Simulation summary

At the r2SCAN level, tetragonal MgCuAg2 (space group I-4m2) shows a quadrupole coupling size (Cu) of 5.24 MHz and a highest NQR line (Cu) of 2.62 MHz.

At the r2SCAN level, monoclinic NbV2Pt8 (space group C2/m) shows a quadrupole coupling size (V) of 1.40 MHz and a highest NQR line (V) of 0.298 MHz.

According to r²SCAN+rVV10, triclinic ZnGaAlTe3Se (space group P1) has a quadrupole coupling size (Ga) of 2.28 MHz, a highest NQR line (Ga) of 1.23 MHz, a field gradient Vzz (Al) of -0.29 ×10²¹ V/m², a field gradient's asymmetry (Al) of 0.58, a quadrupole coupling size (Al) of 1.02 MHz and a highest NQR line (Al) of 0.288 MHz.

According to r2SCAN, hexagonal Hf2Zr3Sb3 (space group P63/mcm) has a quadrupole coupling size (Zr) of 13.2 MHz, a highest NQR line (Zr) of 3.93 MHz, a field gradient Vzz (Sb) of 6.79 ×10²¹ V/m², a field gradient's asymmetry (Sb) of 0.45, a quadrupole coupling size (Sb) of 89.1 MHz and a highest NQR line (Sb) of 25.8 MHz.